tetragonal Al<sub>4</sub>Rh [No. 87]; r2SCAN; density of states within about 0.2 eV of the Fermi level 0.321 states/eV per atom
HfS<sub>4</sub>Zr, freestanding sheet, +3% in-plane uniaxial strain perpendicular to the shortest lattice vector; PBE+SOC; ionization potential 6.40 eV
orthorhombic Cd<sub>3</sub>Se<sub>2</sub>Te<sub>2</sub>Zn [No. 35], (010) in-plane biaxial strain of +1%, no out-of-plane cell relaxation; Stillinger-Weber (force field); energy relative to the unstrained cell 2.175 meV/atom; mean in-plane stress, positive in tension 1.168 GPa
cubic GeO<sub>3</sub>Ti [No. 221]; PBE (remark: without LO-TO splitting); highest zone-center phonon frequency 545 cm⁻¹
monoclinic GeO<sub>4</sub>Sn<sub>3</sub> [No. 12], P = 1.5 GPa; rev-vdW-DF2; lattice constant a 23.52 Å; lattice constant b 4.502 Å; lattice constant c 5.124 Å; density 6.168 g/cm³; mean distance to the nearest neighbour 2.076 Å; shortest distance from Ge to its first shell of neighbours 1.915 Å
YScTi2O7 [C2]; SevenNet-l3i5 (machine-learned potential); formation energy -3.31 eV per atom
B2 AlCo [Pm-3m]; PBEsol; volume 11.2 Å³ per atom
orthorhombic Al<sub>2</sub>AsP [No. 31]; PET-OMat-S (machine-learned potential); formation energy -0.55 eV per atom